| formula | symmetry | system | method | theoretical energy gap [eV] |
|---|---|---|---|---|
| Al1 B2 Ga1 N4 | P3m1, #156 | -4.5% biaxial strain parallel to (0001), zero out-of-plane strain | GGA-PBEsol | 1.71 |